First-principles data

Formula & Symmetry & Case & Functional & Remark & Result \\
\hline
PdPt3Zn4 & P4/mmm & - & hybrid DFT (HSE06) & - & density of electronic states g(E) within roughly 0.2 eV on either side of the Fermi level 0.161 states/eV per atom \\
Si2TiV2Zr & P4mm & - & DFT (PBEsol) & - & density of electronic states g(E) within roughly 0.2 eV on either side of the Fermi level 0.503 states/eV per atom; elastic constant C11 189.4 GPa; elastic constant C12 205.2 GPa; elastic constant C13 92.40 GPa; elastic constant C33 344.6 GPa; elastic constant C44 101.8 GPa \\
C2GaSbSc4 & P-6m2 & fixed Sc4SnC2Sb cell & r2SCAN-L & - & density of electronic states g(E) within roughly 0.2 eV on either side of the Fermi level 0.297 states/eV per atom \\
GaInTiY & F-43m & fixed YScInGa cell & DFT (LDA) & - & density of electronic states g(E) within roughly 0.2 eV on either side of the Fermi level 1.314 states/eV per atom; ⟨vF⟩ 2.240 10⁵ m/s; spin polarisation near the Fermi level 44.34 %; maximum local spin moment 0.574 μ_B \\
HfMo3N4 & Pm-3m & fixed HfTi3N4 cell & r2SCAN+D3(BJ) & - & density of electronic states g(E) within roughly 0.2 eV on either side of the Fermi level 0.684 states/eV per atom \\
ZrSnS3Te & P3m1 & - & hybrid DFT (HSE06) & - & density of electronic states g(E) within roughly 0.2 eV on either side of the Fermi level 0.104 states/eV per atom \\
Cu2Zn3 & R-3m & - & DFT (r2SCAN) & - & density of electronic states g(E) within roughly 0.2 eV on either side of the Fermi level 0.204 states/eV per atom \\
MgTiZn6 & P4/mmm & - & hybrid DFT (HSE06) & - & density of electronic states g(E) within roughly 0.2 eV on either side of the Fermi level 0.450 states/eV per atom \\
Ba2AgO3 & Immm & - & DFT (PBEsol) & - & density of electronic states g(E) within roughly 0.2 eV on either side of the Fermi level 0.105 states/eV per atom; Hill shear modulus 39.89 GPa; Young's modulus E in the Hill approximation 103.9 GPa; Poisson's ratio from the Hill-averaged bulk and shear moduli 0.303; vL (polycrystal) 4.570 km/s; polycrystalline transverse sound velocity 2.431 km/s \\
MgPd2Pt & P4/mmm & under biaxial strain of +2% in the (001) plane, other dimensions fixed & hybrid DFT (HSE06) & - & density of electronic states g(E) within roughly 0.2 eV on either side of the Fermi level 0.594 states/eV per atom; ⟨vF⟩ 5.272 10⁵ m/s; energy difference ΔE with respect to the unstrained lattice 11.29 meV per atom; avg. in-plane stress (+ = tension) 5.681 GPa \\
AlAu4Mg3 & P4/mmm & - & hybrid DFT (HSE06) & - & density of electronic states g(E) within roughly 0.2 eV on either side of the Fermi level 0.258 states/eV per atom \\
L12 Au3Ni & - & - & DFT (PBEsol) & doubtful & density of electronic states g(E) within roughly 0.2 eV on either side of the Fermi level 0.698 states/eV per atom; ⟨vF⟩ 4.694 10⁵ m/s \\